Computed values

According to HSE06 ΔSCF on r2SCAN+rVV10 geometries, a Ga atom (in C2H6GaO; bonded to O and C, and to 2 O of the surface) of the adsorbed product of the step O-GaMe2* + N2O → O-GaMe(OMe)* + N2 (earlier: GaMe3 binds at O-H and loses Me as CH4) on hydroxylated β-Ga2O3(010) surface with 5.8 terminal and 5.8 bridging OH groups per nm² (adsorbed at an areal density of 0.73/nm²) (remark: its lab check passed, but had no case like this; its calibration, in a metal, may not carry over; the product may have lower forms) has a core-level Ga 2p3/2 binding energy (from the vacuum level of the adsorbate-free surface, calibrated to one measured line) of 1123.16 eV. According to HSE06 ΔSCF on r2SCAN+rVV10 geometries, a surface Ga atom (bonded to 3 As, and to O of the adsorbate; 0.2 Å below the adsorbate-free surface's top heavy atom) beside the adsorbed product of the step H2O → OH* + H* (H2O dissociates at a bond to H) on clean GaAs(110) slab (adsorbed at an areal density of 0.74/nm²) (remark: its lab check passed, but had no case like this; its calibration, in a metal, may not carry over; the product may have lower forms) has a core-level Ga 2p3/2 binding energy (from the vacuum level of the adsorbate-free surface, calibrated to one measured line) of 1121.63 eV. At the PBEsol ΔSCF on r2SCAN+rVV10 geometries level, a Ga atom (in C2H6Ga; bonded to 2 C, and to 2 O of the surface) of reacted GaMe3 (split into C2H6Ga (on O) and CH3 (on Al)) on pristine surface of amorphous Al2O3 (adsorbed at an areal density of 0.90/nm²) (remark: its lab check passed, but had no case like this; one small patch, and a learned potential made the glass; its calibration, in a metal, may not carry over; other products may be lower) shows a core-level Ga 2p3/2 binding energy (from the vacuum level of the adsorbate-free surface, calibrated to one measured line) of 1122.74 eV. At the r2SCAN ΔSCF on r2SCAN+rVV10 geometries level, a Ga atom (in C2H6Ga; bonded to 2 C, and to 2 O of the surface) of reacted GaMe3 (split into C2H6Ga (on O) and CH3O (with O from the slab, with no bond to the surface)) on bare Cu2O(111) (coverage 0.81 per nm²) (remark: its lab check passed, but had no case like this; another termination may be more stable; the surface is metastable, as it has a lower form; includes a rearrangement of the slab; its calibration, in a metal, may not carry over; other products may be lower) shows a core-level Ga 2p3/2 binding energy (from the vacuum level of the adsorbate-free surface, calibrated to one measured line) of 1121.98 eV. According to r2SCAN ΔSCF on r2SCAN+rVV10 geometries, a Ga atom (in C4H10GaO3; bonded to O and C, and to 2 O of the surface) of the adsorbed product of the step O-GaEt2* + O3 → O-GaEt(OOOEt)* (earlier: GaEt3 binds at O-H and loses Et as C2H6) on α-cristobalite SiO2(101) with 4.9 single silanols per nm² (coverage 0.61 per nm²) (remark: its lab check passed, but had no case like this; its calibration, in a metal, may not carry over; the product may have lower forms) has a core-level Ga 2p3/2 binding energy (from the vacuum level of the adsorbate-free surface, calibrated to one measured line) of 1123.35 eV. According to PBEsol ΔSCF on r2SCAN+rVV10 geometries, a surface Ga atom (bonded to 3 N, and to Cl of the adsorbate; 1.6 Å below the adsorbate-free surface's top heavy atom) beside reacted SiMe3Cl (split into C3H9FSi (with F from the slab, with no bond to the surface) and Cl (on Ga)) on GaN(10-10), with one F on each top Ga and one H on each top N (adsorbed at an areal density of 1.01/nm²) (remark: its lab check passed, but had no case like this; its calibration, in a metal, may not carry over; other products may be lower) has a core-level Ga 2p3/2 binding energy (from the vacuum level of the adsorbate-free surface, calibrated to one measured line) of 1123.75 eV. According to r2SCAN ΔSCF on r2SCAN+rVV10 geometries, a Ga atom (in C2H6Ga; bonded to 2 C, and to 2 O of the surface) of the adsorbed product of the step O-H* + GaMe3 → O-GaMe2* + CH4 on hydroxylated anatase TiO2(001) surface (4.7 terminal OH/nm²) (adsorbed at an areal density of 0.78/nm²) (remark: its lab check passed, but had no case like this; the real surface's full reconstruction is left out; its calibration, in a metal, may not carry over; the product may have lower forms) has a core-level Ga 2p3/2 binding energy (from the vacuum level of the adsorbate-free surface, calibrated to one measured line) of 1122.25 eV. According to PBEsol ΔSCF on r2SCAN+rVV10 geometries, a surface Ga atom (bonded to 3 As, and to P of the adsorbate; 0.6 Å below the adsorbate-free surface's top heavy atom) beside intact adsorbed PH3 on clean In0.5Ga0.5As(110) slab (adsorbed at an areal density of 0.69/nm²) (remark: its lab check passed, but had no case like this; the alloy is an ordered stand-in; its calibration, in a metal, may not carry over) has a core-level Ga 2p3/2 binding energy (from the vacuum level of the adsorbate-free surface, calibrated to one measured line) of 1121.70 eV. At the r2SCAN ΔSCF on r2SCAN+rVV10 geometries level, a Ga atom (in C4H12GaN2; bonded to 2 N, and to 2 O of the surface) of the adsorbed product of the step O-H* + Ga(NMe2)3 → O-Ga(NMe2)2* + HNMe2 on hydroxylated monoclinic HfO2(-111), with 2.3 terminal OH and 2.3 bridging OH per nm² (coverage 0.76 per nm²) (remark: its lab check passed, but had no case like this; its calibration, in a metal, may not carry over; the product may have lower forms) shows a core-level Ga 2p3/2 binding energy (from the vacuum level of the adsorbate-free surface, calibrated to one measured line) of 1122.25 eV. According to PBEsol ΔSCF on r2SCAN+rVV10 geometries, a Ga atom (in C2H6Ga; bonded to 2 C, and to 2 O of the surface) of the adsorbed product of the step O-H* + GaMe3 → O-GaMe2* + CH4 on hydroxylated wurtzite ZnO(10-10) (OH_t 3.0 nm⁻², OH_br 3.0 nm⁻², H2O 3.0 nm⁻²) (adsorbed at an areal density of 0.75/nm²) (remark: its lab check passed, but had no case like this; its calibration, in a metal, may not carry over; the product may have lower forms) has a core-level Ga 2p3/2 binding energy (from the vacuum level of the adsorbate-free surface, calibrated to one measured line) of 1121.56 eV.